Relaxed structures from a DFT study of these cases:
- an N vacancy with added H and F near the interface of Si3N4 on the polar faces of GaN
- an N vacancy near the interface of Si3N4 on the polar faces of GaN

They can include metastable forms and reference structures, such as a clean host or a free molecule. Learned potentials proposed many of the starting structures, and made any amorphous part.

A periodic cell (FGa75H22N145Si50, net moment 1 μB), relaxed in r2SCAN:
293
Lattice="11.4786 0 0 -0.4415 11.4701 0 -0.2932 -0.2245 23.9293" pbc="T T T"
H 7.236 10.293 0.021
N 10.162 1.228 0.433
N 0.034 6.63 0.541
N 9.182 4.404 0.682
N 1.683 0.431 0.832
N 6.99 1.963 0.781
N 3.835 2.713 0.835
N 0.761 3.564 0.833
N 6.13 4.98 0.761
N 2.165 8.856 0.825
N 10.538 9.632 0.777
N 4.3 11.09 0.778
N 3.054 5.776 0.854
N 8.301 7.355 0.925
N 5.263 8.079 0.888
N 7.415 10.401 1.008
Ga 8.735 2.494 1.242
Ga 10.133 7.838 1.346
Ga 9.232 10.971 1.309
Ga 6.527 0.274 1.442
Ga 0.401 1.677 1.355
Ga 5.69 3.167 1.4
Ga 10.95 4.875 1.415
Ga 4.747 6.262 1.405
Ga 1.783 7.03 1.363
Ga 0.839 10.182 1.381
Ga 3.368 0.9 1.451
Ga 2.581 4.088 1.461
Ga 7.845 5.56 1.457
Ga 3.913 9.338 1.487
Ga 6.995 8.613 1.56
N 0.353 1.743 3.332
N 8.792 2.5 3.256
N 10.967 4.834 3.334
N 1.689 7.092 3.349
N 10.101 7.847 3.312
N 9.219 10.938 3.29
N 6.528 0.198 3.394
N 3.468 0.947 3.4
N 5.647 3.256 3.357
N 2.566 4.006 3.404
N 7.87 5.549 3.38
N 4.806 6.319 3.374
N 3.903 9.366 3.406
N 0.811 10.124 3.357
N 6.997 8.613 3.466
Ga 7.009 1.997 3.95
Ga 1.677 0.451 3.983
Ga 10.089 1.237 3.983
Ga 3.894 2.734 4.02
Ga 0.799 3.51 3.995
Ga 9.213 4.26 3.962
Ga 6.087 5.026 4
Ga 3.018 5.809 3.982
Ga -0.054 6.602 4.011
Ga 8.348 7.336 4.014
Ga 5.218 8.083 4.047
Ga 2.117 8.864 4.019
Ga 10.527 9.649 3.97
Ga 7.455 10.434 3.995
Ga 4.339 11.158 4.049
N 7.002 1.99 5.924
N 9.222 4.261 5.913
N 6.089 5.026 5.942
N 10.527 9.649 5.939
N 1.682 0.46 5.958
N 10.093 1.222 5.951
N 3.89 2.743 5.973
N 0.804 3.516 5.955
N 3.015 5.811 5.952
N -0.07 6.585 5.966
N 8.333 7.34 5.975
N 5.213 8.097 5.986
N 2.124 8.878 5.973
N 7.453 10.425 5.952
N 4.338 11.161 5.996
Ga 7.868 5.51 6.496
Ga 6.98 8.646 6.539
Ga 6.553 0.215 6.59
Ga 3.439 0.966 6.614
Ga 0.378 1.736 6.62
Ga 8.76 2.485 6.574
Ga 5.66 3.237 6.58
Ga 2.571 4.028 6.597
Ga 10.975 4.792 6.589
Ga 4.777 6.303 6.598
Ga 1.707 7.091 6.598
Ga 10.111 7.884 6.584
Ga 3.886 9.376 6.612
Ga 0.808 10.158 6.623
Ga 9.217 10.916 6.606
N 7.854 5.506 8.432
N 8.752 2.494 8.534
N 5.649 3.227 8.536
N 1.7 7.102 8.55
N 6.983 8.645 8.51
N 6.545 0.197 8.558
N 3.442 0.969 8.574
N 0.39 1.742 8.601
N 2.57 4.032 8.563
N 10.98 4.809 8.555
N 4.785 6.299 8.558
N 10.079 7.914 8.586
N 3.891 9.362 8.558
N 0.815 10.159 8.602
N 9.22 10.918 8.575
Ga 8.293 7.312 8.832
Ga 9.198 4.292 9.108
Ga 6.103 4.999 9.144
Ga 10.09 1.24 9.189
Ga 6.985 1.981 9.18
Ga 3.88 2.752 9.21
Ga 0.826 3.529 9.243
Ga 3.002 5.812 9.2
Ga -0.068 6.617 9.155
Ga 5.228 8.092 9.152
Ga 2.132 8.873 9.231
Ga 7.451 10.416 9.175
Ga 4.316 11.15 9.172
Ga 1.708 0.459 9.288
Ga 10.552 9.708 9.308
F 7.671 6.899 10.653
N 9.18 4.352 11.046
N 10.076 1.274 11.131
N 6.044 4.911 11.11
N -0.1 6.699 11.085
N 5.273 8.073 11.099
N 7.448 10.449 11.148
N 4.283 11.109 11.118
N 6.989 1.973 11.16
N 3.856 2.76 11.173
N 0.809 3.573 11.245
N 2.991 5.826 11.153
N 2.161 8.855 11.195
N 1.746 0.485 11.287
N 10.658 9.876 11.354
H 8.707 8.306 11.533
Ga 6.478 0.179 11.715
Ga 8.778 2.555 11.697
Ga 10.942 4.912 11.658
Ga 4.784 6.265 11.71
Ga 5.612 3.169 11.789
Ga 7.737 5.357 11.801
Ga 1.678 7.079 11.83
Ga 6.977 8.708 11.767
Ga 3.942 9.3 11.763
Ga 3.508 0.984 11.862
Ga 0.357 1.75 11.858
Ga 2.586 4.075 11.931
Ga 10.255 8.081 11.861
Ga 9.158 11.044 11.887
Ga 1.002 10.178 12.038
H 0.194 1.562 13.394
N 6.111 -0.047 13.543
H 3.909 1.159 13.476
N 8.946 2.969 13.551
N 10.825 5.209 13.6
N 8.145 5.801 13.588
N 5.041 6.087 13.602
N 7.005 8.257 13.593
N 10.062 7.843 13.712
N 2.951 4.276 13.807
N 1.432 7.133 13.759
N 4.084 8.672 13.759
N 9.028 0.009 13.945
N 5.571 3.128 13.859
H 0.018 4.533 13.999
N 1.612 9.829 13.981
H 6.546 3.352 14.087
Si 9.194 4.581 14.089
H 4.299 9.608 14.139
Si 8.444 7.441 14.153
Si 5.506 7.592 14.208
Si -0.17 6.829 14.314
Si 4.562 4.636 14.357
Si 5.531 1.292 14.537
H 0.449 2.656 14.461
Si 2.413 8.343 14.501
H 9.33 10.986 14.491
Si 6.96 11.186 14.631
Si 8.818 1.726 14.717
N 0.555 3.395 15.164
N 7.228 1.379 15.257
Si 2.181 3.895 15.278
Si 0.906 10.596 15.265
N 1.517 0.805 15.506
N 10.678 10.634 15.682
N 3.375 2.722 15.847
N 9.212 4.342 15.753
N 4.643 0.425 15.905
N 10.088 1.837 15.911
N 5.708 7.637 15.914
N 8.479 7.842 15.864
N 6.599 10.164 15.927
N -0.366 6.77 16.046
N 4.719 4.818 16.086
Si 10.617 3.455 16.184
N 2.817 8.032 16.185
Si -0.11 0.799 16.282
Si 3.018 1.162 16.286
H 9.06 5.126 16.374
N 1.963 5.242 16.41
Si 7.051 8.58 16.451
Si 9.819 7.575 16.913
Si 4.389 7.915 16.916
N 1.3 10.026 16.907
Si 5.275 10.851 16.923
H 6.418 2.031 17.048
Si 4.547 3.324 16.979
Si 3.463 5.38 17.209
Si 0.515 5.731 17.18
Si -0.356 10.193 17.306
N 4.262 9.562 17.544
N 11.077 4.195 17.626
Si 2.521 9.159 17.614
N 5.7 2.337 17.712
H 6.821 6.036 17.84
N 2.59 1.344 17.931
N 10.315 8.908 17.947
N -0.146 0.312 18.003
N 9.405 6.425 18.098
N 4.082 6.682 18.108
N 6.863 0.108 18.172
N 3.509 3.986 18.197
N 7.098 8.756 18.159
H 2.047 0.604 18.349
N 0.615 6.733 18.606
H 8.735 2.13 18.668
Si 7.933 5.981 18.802
Si 2.677 2.721 18.939
Si 7.379 10.35 18.886
N 9.642 2.194 19.125
Si 10.063 3.873 19.065
Si 5.92 1.262 19.151
N 8.359 4.415 19.339
N 2.115 8.838 19.343
Si 10.365 0.676 19.424
Si 10.573 6.5 19.387
N 8.986 10.661 19.506
Si 6.509 8.115 19.728
Si 10.117 9.287 19.653
Si 4.288 6.264 19.835
N 4.982 -0.076 19.95
N 1.302 3.02 19.963
Si 1.616 7.258 19.956
N 3.818 2.289 20.12
N 10.931 4.964 20.085
N 5.436 4.889 20.167
N 2.577 5.849 20.279
N 7.505 6.85 20.253
N 9.905 7.762 20.325
N 4.901 7.913 20.278
N 6.645 9.746 20.32
N 6.406 2.462 20.366
Si 7.12 4.026 20.44
N 2.147 0.311 20.507
Si 1.131 4.642 20.62
N -0.021 9.881 20.602
Si 1.724 10.056 20.588
Si 3.781 0.73 20.797
Si 4.901 3.356 20.757
Si 4.785 9.729 20.807
N 10.994 0.928 21.132
Si 1.134 1.589 21.054
H -0.381 10.695 21.117
Si 8.699 7.364 21.479
H 0.174 8.226 21.528
N 0.713 7.36 21.567
N 3.142 9.87 21.678
Si 7.264 10.091 21.921
N 8.365 0.281 22.14
N 7.366 4.294 22.174
N 0.779 4.823 22.325
N 8.208 8.741 22.321
N 4.519 3.63 22.412
N 9.551 6.02 22.363
N 5.533 10.143 22.405
H 7.566 0.822 22.494
N 4.081 0.934 22.471
Si 9.807 1.252 22.501
N 1.677 2.295 22.534
N 10.123 3.029 22.515
H 5.497 6.114 22.558
Si -0.158 6.232 22.655
Si 8.971 4.39 22.838
Si 5.788 4.717 22.943
Si 3.429 2.4 23.045
Si 0.381 3.345 23.043
Si 4.053 10.823 22.962
H 1.929 8.629 23.732
H 10.175 9.391 23.685
H 7.952 7.286 23.844
H 5.011 7.912 23.797

A periodic cell (FGa75H22N145Si50, charge +1), relaxed in r2SCAN:
293
Lattice="11.4786 0 0 -0.4415 11.4701 0 -0.2932 -0.2245 23.9293" pbc="T T T"
H 7.246 10.294 0.026
N 10.167 1.232 0.442
N 0.038 6.632 0.548
N 9.188 4.405 0.689
N 1.691 0.434 0.84
N 6.997 1.966 0.791
N 3.841 2.716 0.841
N 0.768 3.567 0.839
N 6.135 4.982 0.765
N 2.173 8.858 0.828
N 10.546 9.636 0.782
N 4.305 11.095 0.786
N 3.06 5.778 0.859
N 8.309 7.356 0.932
N 5.27 8.082 0.893
N 7.423 10.404 1.014
Ga 8.742 2.497 1.243
Ga 10.14 7.841 1.346
Ga 9.239 10.973 1.309
Ga 6.533 0.275 1.442
Ga 0.409 1.68 1.357
Ga 5.695 3.171 1.401
Ga 10.958 4.877 1.415
Ga 4.754 6.265 1.405
Ga 1.791 7.032 1.363
Ga 0.849 10.184 1.382
Ga 3.376 0.904 1.456
Ga 2.588 4.089 1.464
Ga 7.85 5.561 1.459
Ga 3.921 9.341 1.49
Ga 7.003 8.615 1.56
N 0.365 1.744 3.337
N 8.803 2.498 3.26
N 10.979 4.834 3.335
N 10.114 7.847 3.313
N 9.23 10.939 3.29
N 6.537 0.198 3.397
N 3.479 0.948 3.407
N 5.657 3.257 3.362
N 2.578 4.007 3.409
N 7.881 5.547 3.383
N 4.817 6.32 3.376
N 1.703 7.093 3.352
N 3.914 9.366 3.41
N 0.825 10.124 3.359
N 7.009 8.614 3.468
Ga 7.019 1.997 3.947
Ga 1.688 0.451 3.985
Ga 10.102 1.236 3.984
Ga 3.905 2.734 4.023
Ga 0.813 3.51 3.995
Ga 9.226 4.258 3.958
Ga 6.096 5.027 4
Ga 3.031 5.81 3.983
Ga -0.039 6.602 4.006
Ga 8.359 7.336 4.008
Ga 5.229 8.083 4.046
Ga 2.129 8.864 4.023
Ga 10.541 9.651 3.964
Ga 7.466 10.435 3.991
Ga 4.35 11.158 4.052
N 7.015 1.989 5.923
N 9.24 4.256 5.908
N 6.102 5.025 5.943
N 10.543 9.652 5.929
N 7.468 10.427 5.945
N 1.695 0.457 5.961
N 10.108 1.221 5.952
N 3.903 2.741 5.977
N 0.822 3.514 5.955
N 3.032 5.811 5.955
N -0.05 6.582 5.958
N 8.35 7.34 5.967
N 5.227 8.096 5.983
N 2.139 8.877 5.977
N 4.351 11.157 5.999
Ga 7.885 5.508 6.483
Ga 6.994 8.648 6.529
Ga 6.566 0.212 6.588
Ga 3.452 0.963 6.616
Ga 0.393 1.735 6.619
Ga 8.773 2.482 6.569
Ga 5.674 3.235 6.579
Ga 2.588 4.029 6.599
Ga 10.993 4.791 6.581
Ga 4.794 6.305 6.602
Ga 1.724 7.089 6.601
Ga 10.133 7.884 6.562
Ga 3.903 9.371 6.618
Ga 0.821 10.155 6.624
Ga 9.231 10.912 6.602
N 7.883 5.503 8.413
N 8.766 2.486 8.53
N 5.665 3.222 8.536
N 11.002 4.804 8.544
N 1.72 7.097 8.55
N 10.115 7.911 8.543
N 7.007 8.648 8.487
N 6.558 0.193 8.552
N 3.453 0.964 8.574
N 0.406 1.74 8.598
N 2.59 4.035 8.565
N 4.81 6.3 8.563
N 3.915 9.351 8.564
N 0.826 10.15 8.6
N 9.237 10.913 8.566
Ga 8.332 7.326 8.811
Ga 9.222 4.285 9.079
Ga 6.124 4.996 9.132
Ga 10.106 1.233 9.183
Ga 6.997 1.972 9.18
Ga 3.893 2.747 9.21
Ga 0.846 3.528 9.238
Ga 3.026 5.817 9.21
Ga -0.051 6.617 9.159
Ga 5.267 8.092 9.176
Ga 2.151 8.869 9.232
Ga 7.467 10.413 9.175
Ga 4.33 11.144 9.171
Ga 1.718 0.448 9.288
Ga 10.56 9.694 9.31
F 7.575 6.855 10.544
N 9.213 4.335 11.031
N 10.091 1.279 11.126
N 6.063 4.888 11.118
N -0.123 6.715 11.077
N 5.352 8.083 11.122
N 7.46 10.458 11.138
N 4.288 11.104 11.111
N 6.995 1.961 11.159
N 3.857 2.749 11.171
N 0.826 3.576 11.242
N 3.016 5.846 11.166
N 2.181 8.855 11.191
N 1.734 0.458 11.278
N 10.621 9.826 11.34
Ga 10.97 4.931 11.631
Ga 6.484 0.151 11.716
Ga 8.781 2.539 11.688
Ga 7.789 5.366 11.684
Ga 4.824 6.282 11.708
Ga 9.909 8.037 11.736
Ga 7.221 8.63 11.729
Ga 3.983 9.282 11.747
Ga 5.614 3.147 11.785
Ga 1.645 7.095 11.817
Ga 3.497 0.962 11.858
Ga 0.372 1.747 11.852
Ga 2.606 4.087 11.923
Ga 9.167 11.036 11.852
Ga 0.964 10.13 12.024
H 0.202 1.565 13.388
N 6.098 -0.049 13.545
H 3.849 1.133 13.456
N 8.922 2.963 13.549
N 10.763 5.236 13.576
N 8.078 5.793 13.617
N 5.151 6.066 13.618
N 6.997 8.291 13.621
N 10.038 7.855 13.67
N 2.958 4.312 13.803
N 1.413 7.128 13.752
N 4.065 8.658 13.754
N 9.024 0.004 13.938
N 5.562 3.11 13.862
H 7.114 5.621 13.945
H -0.045 4.557 13.994
N 1.587 9.822 13.974
H 6.544 3.301 14.088
Si 9.207 4.545 14.1
H 4.275 9.599 14.127
Si 5.496 7.628 14.216
Si 8.459 7.575 14.182
Si -0.195 6.861 14.29
H 0.44 2.679 14.444
Si 4.561 4.633 14.367
Si 2.388 8.34 14.499
H 9.329 10.981 14.482
Si 5.541 1.284 14.552
Si 6.955 11.172 14.624
Si 8.816 1.706 14.715
N 0.537 3.435 15.129
N 7.23 1.372 15.256
Si 2.172 3.918 15.269
Si 0.894 10.602 15.26
N 1.503 0.815 15.501
N 10.667 10.637 15.685
N 3.356 2.737 15.84
N 9.197 4.347 15.76
N 4.635 0.439 15.904
N 10.09 1.846 15.9
N 5.698 7.646 15.923
N 8.477 7.876 15.885
N 6.588 10.172 15.935
N -0.38 6.784 16.032
N 4.721 4.82 16.091
Si 10.617 3.46 16.185
N 2.806 8.041 16.183
Si -0.117 0.8 16.284
Si 3.003 1.175 16.281
H 9.08 5.146 16.373
N 1.961 5.256 16.405
Si 7.033 8.595 16.471
Si 9.824 7.59 16.927
Si 4.375 7.924 16.921
N 1.295 10.039 16.903
Si 5.266 10.863 16.931
Si 4.533 3.325 16.982
H 6.414 2.042 17.06
Si 3.457 5.386 17.214
Si 0.512 5.748 17.172
Si -0.358 10.202 17.311
N 4.25 9.572 17.544
N 11.075 4.206 17.619
Si 2.511 9.17 17.616
N 5.688 2.342 17.715
H 6.818 6.045 17.845
N 2.584 1.352 17.927
N -0.152 0.321 18.005
N 10.317 8.917 17.958
N 9.402 6.431 18.098
N 4.074 6.689 18.111
N 6.854 0.115 18.178
N 3.498 3.991 18.198
N 7.089 8.764 18.172
H 2.057 0.604 18.352
N 0.61 6.743 18.601
H 8.718 2.141 18.707
Si 7.929 5.989 18.808
Si 2.672 2.725 18.943
Si 7.373 10.36 18.896
N 9.642 2.203 19.125
Si 10.062 3.88 19.065
Si 5.909 1.269 19.159
N 8.358 4.422 19.341
N 2.107 8.848 19.345
Si 10.361 0.683 19.429
Si 10.572 6.506 19.389
N 8.982 10.669 19.512
Si 6.505 8.122 19.74
Si 10.114 9.295 19.664
Si 4.283 6.27 19.84
N 4.977 -0.074 19.957
N 1.301 3.024 19.969
Si 1.611 7.265 19.956
N 3.822 2.291 20.117
N 10.933 4.97 20.083
N 5.432 4.895 20.17
N 2.571 5.854 20.278
N 7.502 6.856 20.26
N 9.901 7.767 20.327
N 4.896 7.918 20.284
N 6.642 9.752 20.331
N 6.405 2.468 20.369
Si 7.119 4.032 20.444
N 2.144 0.316 20.509
Si 1.131 4.648 20.622
N -0.026 9.887 20.615
Si 1.72 10.062 20.596
Si 3.777 0.734 20.802
Si 4.899 3.361 20.759
Si 4.782 9.733 20.816
N 10.991 0.933 21.139
Si 1.132 1.594 21.06
H -0.384 10.703 21.129
Si 8.698 7.369 21.484
H 0.171 8.23 21.531
N 0.709 7.365 21.569
N 3.138 9.874 21.686
Si 7.262 10.095 21.929
N 8.365 0.286 22.151
N 7.367 4.299 22.179
N 0.779 4.827 22.328
N 8.208 8.746 22.33
N 4.519 3.634 22.416
N 9.552 6.024 22.37
N 5.531 10.145 22.415
H 7.565 0.827 22.502
N 4.08 0.938 22.477
Si 9.806 1.258 22.504
N 1.678 2.298 22.54
N 10.125 3.033 22.522
H 5.498 6.119 22.565
Si -0.157 6.236 22.657
Si 8.973 4.394 22.841
Si 5.79 4.722 22.945
Si 0.384 3.349 23.047
Si 4.052 10.827 22.967
Si 3.43 2.404 23.05
H 1.939 8.631 23.736
H 10.183 9.394 23.689
H 5.018 7.917 23.803
H 7.96 7.286 23.85

A periodic cell (FGa75H22N145Si50, charge +1), relaxed in r2SCAN:
293
Lattice="11.4786 0 0 -0.4415 11.4701 0 -0.2932 -0.2245 23.9293" pbc="T T T"
H 7.269 10.278 0.029
N 10.163 1.223 0.447
N 0.033 6.626 0.55
N 9.184 4.399 0.69
N 1.687 0.423 0.846
N 6.994 1.954 0.796
N 3.837 2.708 0.843
N 0.763 3.561 0.84
N 6.131 4.974 0.769
N 2.169 8.851 0.843
N 10.542 9.628 0.792
N 4.302 11.085 0.788
N 3.056 5.772 0.867
N 8.306 7.348 0.934
N 5.268 8.074 0.899
N 7.424 10.393 1.019
Ga 8.74 2.488 1.248
Ga 9.238 10.962 1.328
Ga 6.534 0.261 1.448
Ga 0.406 1.672 1.36
Ga 5.693 3.16 1.403
Ga 10.953 4.871 1.422
Ga 4.751 6.259 1.415
Ga 1.784 7.024 1.373
Ga 10.136 7.834 1.356
Ga 0.843 10.175 1.397
Ga 3.373 0.894 1.458
Ga 2.584 4.081 1.466
Ga 7.846 5.553 1.463
Ga 3.92 9.331 1.5
Ga 7.001 8.606 1.568
N 0.361 1.731 3.339
N 8.803 2.485 3.264
N 10.976 4.827 3.342
N 10.108 7.836 3.319
N 9.226 10.919 3.311
N 6.541 0.178 3.405
N 3.476 0.934 3.409
N 5.656 3.243 3.363
N 2.574 3.995 3.409
N 7.878 5.536 3.384
N 4.815 6.313 3.386
N 1.692 7.082 3.362
N 3.915 9.352 3.421
N 0.815 10.111 3.375
N 7.007 8.599 3.472
Ga 7.018 1.98 3.948
Ga 1.684 0.439 3.989
Ga 10.099 1.22 3.99
Ga 3.902 2.722 4.021
Ga 0.808 3.499 3.995
Ga 9.221 4.248 3.965
Ga 6.097 5.015 4.003
Ga 3.026 5.799 3.983
Ga -0.052 6.596 4.027
Ga 8.356 7.323 4.02
Ga 2.127 8.852 4.028
Ga 10.534 9.628 3.993
Ga 7.462 10.409 4.02
Ga 5.238 8.074 4.068
Ga 4.349 11.146 4.056
N 7.014 1.966 5.921
N 9.236 4.244 5.912
N 6.102 5.011 5.941
N 1.691 0.441 5.966
N 10.105 1.198 5.958
N 3.9 2.728 5.972
N 0.819 3.498 5.955
N 3.023 5.798 5.952
N -0.067 6.58 5.983
N 8.347 7.318 5.963
N 5.244 8.086 6.01
N 2.14 8.865 5.982
N 10.532 9.617 5.965
N 7.463 10.385 5.982
N 4.349 11.146 6.003
Ga 7.885 5.51 6.508
Ga 6.568 0.189 6.593
Ga 3.451 0.952 6.614
Ga 0.388 1.72 6.62
Ga 8.772 2.467 6.564
Ga 5.675 3.22 6.567
Ga 2.586 4.014 6.594
Ga 10.991 4.778 6.578
Ga 4.789 6.288 6.589
Ga 1.716 7.077 6.598
Ga 10.085 7.853 6.644
Ga 7.027 8.592 6.612
Ga 3.906 9.36 6.616
Ga 0.815 10.137 6.624
Ga 9.225 10.892 6.62
N 7.871 5.451 8.413
N 8.773 2.452 8.519
N 5.661 3.199 8.519
N 11.014 4.788 8.538
N 4.798 6.284 8.545
N 1.724 7.087 8.55
N 6.56 0.172 8.558
N 3.453 0.957 8.575
N 0.403 1.724 8.601
N 2.592 4.02 8.561
N 10.061 7.871 8.626
N 7.04 8.576 8.584
N 3.909 9.348 8.565
N 0.825 10.141 8.606
N 9.229 10.891 8.594
Ga 9.233 4.248 9.068
Ga 6.116 4.974 9.105
Ga -0.051 6.602 9.134
Ga 5.255 8.073 9.137
Ga 10.104 1.213 9.193
Ga 7.002 1.964 9.163
Ga 3.902 2.74 9.205
Ga 0.851 3.513 9.232
Ga 3.029 5.8 9.196
Ga 8.292 7.195 9.226
Ga 2.147 8.858 9.223
Ga 7.458 10.383 9.194
Ga 4.33 11.139 9.168
Ga 1.721 0.444 9.281
Ga 10.556 9.668 9.295
N 9.245 4.312 11.005
N 10.088 1.27 11.136
N 7 2 11.138
N 6.146 4.963 11.071
N -0.017 6.667 11.071
N 5.269 8.069 11.092
N 4.286 11.117 11.115
N 3.912 2.783 11.17
N 0.853 3.564 11.238
N 3.057 5.824 11.157
N 2.164 8.853 11.193
N 7.414 10.516 11.169
N 1.77 0.5 11.276
Ga 7.933 5.737 11.289
F 8.66 8.342 11.268
N 10.689 9.881 11.359
Ga 10.973 4.887 11.62
Ga 6.465 0.239 11.717
Ga 8.78 2.576 11.67
Ga 4.864 6.247 11.696
Ga 3.934 9.31 11.746
Ga 5.682 3.241 11.763
Ga 1.743 7.058 11.828
Ga 6.867 8.812 11.796
Ga 3.529 1.012 11.853
Ga 0.37 1.75 11.851
Ga 2.626 4.073 11.922
Ga 10.446 8.075 11.857
Ga 9.153 11.047 11.881
Ga 1.031 10.206 12.031
H 0.212 1.554 13.387
N 6.095 -0.029 13.542
H 3.871 1.168 13.463
N 8.911 2.971 13.531
N 8.108 5.85 13.536
N 10.771 5.231 13.559
N 5.149 6.065 13.611
N 6.983 8.292 13.597
H 7.108 5.657 13.699
N 1.41 7.143 13.75
N 10.044 7.835 13.66
N 4.065 8.664 13.75
N 2.959 4.319 13.803
N 9.019 0.013 13.941
N 5.574 3.136 13.857
H -0.057 4.538 13.987
Si 9.17 4.574 14.033
N 1.598 9.842 13.976
H 6.551 3.332 14.099
Si 8.443 7.536 14.149
H 4.279 9.601 14.133
Si 5.486 7.616 14.222
Si -0.187 6.826 14.307
H 0.44 2.681 14.438
Si 4.565 4.633 14.367
Si 5.53 1.307 14.545
Si 2.388 8.354 14.504
H 9.32 10.998 14.497
Si 6.948 11.199 14.628
Si 8.808 1.732 14.705
N 0.534 3.44 15.121
N 7.223 1.391 15.256
Si 2.168 3.923 15.265
Si 0.893 10.617 15.262
N 1.5 0.826 15.503
N 9.19 4.37 15.705
N 10.664 10.649 15.677
N 3.356 2.743 15.837
N 4.63 0.446 15.901
N 10.081 1.86 15.891
N 5.697 7.653 15.92
N 8.477 7.89 15.852
N 6.579 10.181 15.924
N -0.385 6.785 16.031
N 4.714 4.83 16.092
Si 10.597 3.481 16.156
N 2.805 8.046 16.18
Si -0.126 0.815 16.282
Si 3.002 1.183 16.282
H 9.045 5.157 16.326
N 1.951 5.26 16.404
Si 7.035 8.606 16.459
Si 9.81 7.595 16.916
Si 4.374 7.929 16.923
N 1.287 10.04 16.899
Si 5.26 10.87 16.927
Si 4.53 3.334 16.983
H 6.409 2.05 17.059
Si 3.448 5.391 17.213
Si 0.501 5.745 17.174
Si -0.368 10.21 17.305
N 4.245 9.578 17.54
N 11.051 4.212 17.603
Si 2.505 9.175 17.617
N 5.683 2.348 17.715
H 6.806 6.048 17.838
N 2.581 1.356 17.927
N 10.306 8.922 17.946
N -0.161 0.328 17.999
N 9.388 6.438 18.088
N 4.067 6.693 18.108
N 6.848 0.119 18.174
N 3.49 3.996 18.196
N 7.089 8.768 18.161
H 2.051 0.609 18.349
N 0.6 6.745 18.597
H 8.711 2.138 18.698
Si 7.918 5.99 18.8
Si 2.667 2.728 18.944
Si 7.368 10.364 18.892
N 9.632 2.204 19.122
Si 10.049 3.881 19.055
Si 5.903 1.272 19.158
N 8.347 4.424 19.333
N 2.1 8.848 19.341
Si 10.355 0.687 19.428
Si 10.56 6.507 19.381
N 8.977 10.671 19.507
Si 6.5 8.124 19.733
Si 10.107 9.296 19.657
Si 4.276 6.272 19.839
N 4.972 -0.072 19.953
N 1.293 3.024 19.966
Si 1.601 7.265 19.954
N 3.816 2.292 20.119
N 10.923 4.969 20.073
N 5.424 4.897 20.17
N 2.562 5.856 20.274
N 7.495 6.857 20.253
N 9.893 7.768 20.321
N 4.891 7.921 20.278
N 6.637 9.754 20.324
N 6.399 2.471 20.368
Si 7.112 4.035 20.443
N 2.139 0.317 20.507
Si 1.119 4.648 20.62
N -0.032 9.887 20.605
Si 1.714 10.062 20.593
Si 3.772 0.733 20.802
Si 4.893 3.362 20.762
Si 4.776 9.734 20.812
N 10.985 0.932 21.137
Si 1.126 1.593 21.059
H -0.391 10.702 21.121
Si 8.692 7.368 21.481
H 0.16 8.228 21.529
N 0.7 7.364 21.567
N 3.132 9.873 21.682
Si 7.255 10.094 21.926
N 8.359 0.284 22.15
N 7.362 4.299 22.178
N 0.769 4.825 22.325
N 8.201 8.745 22.325
N 4.514 3.631 22.418
N 9.546 6.022 22.367
N 5.525 10.143 22.41
H 7.56 0.823 22.508
N 4.074 0.933 22.477
Si 9.8 1.253 22.508
N 1.673 2.296 22.54
N 10.119 3.028 22.524
H 5.491 6.115 22.569
Si -0.164 6.234 22.66
Si 8.968 4.39 22.843
Si 0.378 3.346 23.048
Si 5.784 4.718 22.95
Si 4.047 10.822 22.969
Si 3.425 2.4 23.052
H 1.932 8.626 23.75
H 10.18 9.391 23.7
H 5.015 7.908 23.808
H 7.958 7.277 23.853
